TaWS₃Se (P3m1); PBE+D3(BJ); density of states within about 0.2 eV of the Fermi level 0.428 states/eV per atom
CoNiPAs (Pmm2), under 8 GPa; DFT (LDA); density of states within about 0.2 eV of the Fermi level 0.574 states/eV per atom